| compound | space group | case | theory | computed smallest direct gap [eV] |
|---|---|---|---|---|
| SnGeS<sub>3</sub>Se | No. 1 | +3% equibiaxial strain in (001), other strain components zero | HSE06@PBE | 2.939 |